First-principles data

Formula & Case & Theory & Remark & Impurity segregation energy from substitutional solution in bulk iridium, energetically most favourable site (negative if bound) [eV] \\
\hline
titanium at the coherent Ir(111)//Ru(0001) interphase boundary & 0.77 nm² of interface per solute atom, supercell with 1:1 surface cells, rotation angle 0°, in-plane strains in Ru of 0.5% and 0.5% & RPBE & not checked against measurements; an idealized interface, with no sites tried inside the Ru & 0.14 \\